{"formula": "a 5-atom Sn cluster on α-cristobalite SiO2(101) with 4.9 F per nm²", "case": "lowest form found, unreacted with the surface", "xc": "PBEsol", "remark": "the same calculation in r2SCAN+rVV10 missed its lab check; the program warned about an electronic state", "average energy per atom needed to remove all atoms of the cluster from the surface to vacuum as free atoms [eV]": 2.73}